DFT results

Calculations on the (101̄2) surface of magnesium vanadium oxide Mg₂VO₃ (P3̄m1) with r2SCAN yield a surface energy of 1.2 J/m^2. Calculations on the (101) surface of barium bismuth oxide Ba₃Bi₂O₆ (I4/mmm) with r2SCAN yield a surface energy of 0.3 J/m^2. With r²SCAN+rVV10, we obtain for Ag₂HgSiSe₃S(001) surface (Cm) a surface energy of 0.4 J/m^2. Calculations on SrIF₅(111̄) surface (Cm) with r2SCAN yield a surface energy of 0.3 J/m^2. Calculations on the (001) surface of Ta₅VRe₄ intermetallic (P4/mmm) with r2SCAN yield a surface energy of 3.6 J/m^2. With r²SCAN+rVV10, we obtain for Rb₂GeBr₆(331) surface (Fm3̄m) a surface energy of 0.2 J/m^2. With r2SCAN, we obtain for the (102̄) surface of tantalum molybdenum oxide TaMo₃O₈ (P1) a surface energy of 1.5 J/m^2. With r²SCAN+rVV10, we obtain for CoSbS(100) surface (P2₁3) (spin-paired calculation) a surface energy of 1.2 J/m^2. Calculations on the (101̄4) surface of molybdenum boride MoB₄ (R3̄m) with r²SCAN+rVV10 yield a surface energy of 3.2 J/m^2. With r²SCAN+rVV10, we obtain for the (60-5) surface of RuN3Cl2 (C2/m) a surface energy of 0.1 J/m^2. With r2SCAN, we obtain for RbRaYWO₆(210) surface (F4̄3m) a surface energy of 1.2 J/m^2. With r2SCAN, we obtain for the (130) surface of cobalt iron telluride CoFe₂Te₃ (Imm2) a surface energy of 0.4 J/m^2. Calculations on the (112) surface of calcium silver aluminum silicide CaAg₄Al₈Si (P4mm) with r2SCAN yield a surface energy of 1.1 J/m^2. With r2SCAN, we obtain for the (0001) surface of rhenium boride Re₂B (P6₃/mmc) a surface energy of 3.1 J/m^2. With r2SCAN, we obtain for the (0001) surface of scandium hafnium boride ScHfB₄ (P6/mmm) a surface energy of 3.5 J/m^2. Calculations on the (331) surface of half-Heusler HfIrBi (F-43m) with r²SCAN+rVV10 yield a surface energy of 1.9 J/m^2.